compound  space group  case  theory  remark  VBO for holes coming from GaAs (HSE06, most stable face) [eV]  minimum band offset relative to GaAs (HSE06) [eV]
TaMgLaCaO6  P21  (001) surface, against: GaAs  band alignment (HSE06, as a correction to r2SCAN+rVV10)  from the mean of two faces 0.7 eV apart; about 1.1 eV more on a face of like energy  1.22  1.22